At the r2SCAN level, YIrBN (P4/nmm) (remark: metallic, and in good metals electrons carry most of the heat) shows a Pugh's ductility index (B/G) of 2.02, a longitudinal acoustic velocity of 6.11 km/s, a transverse speed of sound of 3.34 km/s, a mean sound velocity vm of 3.72 km/s, a θD of 472 K and a minimum phonon thermal conductivity of 1.3 W/m-K. At the r²SCAN+rVV10 level, Y5Te5S2 (C2/m) (remark: metallic, and in good metals electrons carry most of the heat) shows a Pugh's ductility index (B/G) of 2.10, a longitudinal acoustic velocity of 4.34 km/s, a transverse speed of sound of 2.34 km/s, a mean sound velocity vm of 2.61 km/s, a θD of 253 K and a minimum phonon thermal conductivity of 0.53 W/m-K. At the r2SCAN level, CoSn4 (P4/mmm) (remark: metallic, and in good metals electrons carry most of the heat) shows a Pugh's ductility index (B/G) of 1.67, a longitudinal acoustic velocity of 4.02 km/s, a transverse speed of sound of 2.32 km/s, a mean sound velocity vm of 2.58 km/s, a θD of 269 K and a minimum phonon thermal conductivity of 0.59 W/m-K. At the r2SCAN level, Ca2MnCu3Ge4 (P-4m2) (remark: metallic, and in good metals electrons carry most of the heat) shows a Pugh's ductility index (B/G) of 2.25, a longitudinal acoustic velocity of 4.76 km/s, a transverse speed of sound of 2.52 km/s, a mean sound velocity vm of 2.81 km/s, a θD of 322 K and a minimum phonon thermal conductivity of 0.80 W/m-K. According to r²SCAN+U, CuFeAu2O6 (C2/c) has a Pugh's ductility index (B/G) of 2.06, a longitudinal acoustic velocity of 5.13 km/s, a transverse speed of sound of 2.79 km/s, a mean sound velocity vm of 3.11 km/s, a θD of 409 K and a minimum phonon thermal conductivity of 1.2 W/m-K. At the r2SCAN level, Zr4Pt2N (Fd-3m) (remark: metallic, and in good metals electrons carry most of the heat) shows a Pugh's ductility index (B/G) of 2.35, a longitudinal acoustic velocity of 5.24 km/s, a transverse speed of sound of 2.73 km/s, a mean sound velocity vm of 3.05 km/s, a θD of 350 K and a minimum phonon thermal conductivity of 0.88 W/m-K. According to r²SCAN+rVV10, Ba6RhAu (C2/m) (remark: metallic, and in good metals electrons carry most of the heat) has a Pugh's ductility index (B/G) of 1.64, a longitudinal acoustic velocity of 2.18 km/s, a transverse speed of sound of 1.26 km/s, a mean sound velocity vm of 1.40 km/s, a θD of 113 K and a minimum phonon thermal conductivity of 0.19 W/m-K. At the r2SCAN level, Ti6InSb2 (P-62m) (remark: metallic, and in good metals electrons carry most of the heat) shows a Pugh's ductility index (B/G) of 2.66, a longitudinal acoustic velocity of 5.29 km/s, a transverse speed of sound of 2.65 km/s, a mean sound velocity vm of 2.97 km/s, a θD of 331 K and a minimum phonon thermal conductivity of 0.83 W/m-K. According to r2SCAN, Sc2ZnAl5 (Pbam) (remark: metallic, and in good metals electrons carry most of the heat) has a Pugh's ductility index (B/G) of 1.18, a longitudinal acoustic velocity of 7.45 km/s, a transverse speed of sound of 4.71 km/s, a mean sound velocity vm of 5.18 km/s, a θD of 601 K and a minimum phonon thermal conductivity of 1.4 W/m-K. At the r2SCAN level, Pd6AlSn (P4/mmm) (remark: metallic, and in good metals electrons carry most of the heat) shows a Pugh's ductility index (B/G) of 3.49, a longitudinal acoustic velocity of 4.74 km/s, a transverse speed of sound of 2.16 km/s, a mean sound velocity vm of 2.43 km/s, a θD of 292 K and a minimum phonon thermal conductivity of 0.82 W/m-K. At the r2SCAN level, Sr2NiPdGa4 (Amm2) (remark: metallic, and in good metals electrons carry most of the heat) shows a Pugh's ductility index (B/G) of 1.99, a longitudinal acoustic velocity of 4.07 km/s, a transverse speed of sound of 2.23 km/s, a mean sound velocity vm of 2.49 km/s, a θD of 269 K and a minimum phonon thermal conductivity of 0.62 W/m-K. According to r2SCAN, Sr3CaRh8 (R3m) (remark: metallic, and in good metals electrons carry most of the heat) has a Pugh's ductility index (B/G) of 3.02, a longitudinal acoustic velocity of 4.59 km/s, a transverse speed of sound of 2.20 km/s, a mean sound velocity vm of 2.47 km/s, a θD of 278 K and a minimum phonon thermal conductivity of 0.71 W/m-K. According to r2SCAN, Ba2Pt3Ga (Pmm2) (remark: metallic, and in good metals electrons carry most of the heat) has a Pugh's ductility index (B/G) of 3.01, a longitudinal acoustic velocity of 3.23 km/s, a transverse speed of sound of 1.55 km/s, a mean sound velocity vm of 1.74 km/s, a θD of 174 K and a minimum phonon thermal conductivity of 0.40 W/m-K. At the r²SCAN+rVV10 level, Ga4SnSe7 (Pc) shows a Pugh's ductility index (B/G) of 1.81, a longitudinal acoustic velocity of 3.37 km/s, a transverse speed of sound of 1.90 km/s, a mean sound velocity vm of 2.11 km/s, a θD of 211 K and a minimum phonon thermal conductivity of 0.45 W/m-K. At the r2SCAN level, Y5AuSe4 (I4/m) (remark: metallic, and in good metals electrons carry most of the heat) shows a Pugh's ductility index (B/G) of 1.74, a longitudinal acoustic velocity of 4.53 km/s, a transverse speed of sound of 2.58 km/s, a mean sound velocity vm of 2.87 km/s, a θD of 294 K and a minimum phonon thermal conductivity of 0.64 W/m-K. According to r2SCAN, RhRuF6 (R-3) has a Pugh's ductility index (B/G) of 1.69, a longitudinal acoustic velocity of 4.43 km/s, a transverse speed of sound of 2.55 km/s, a mean sound velocity vm of 2.83 km/s, a θD of 368 K and a minimum phonon thermal conductivity of 1.0 W/m-K.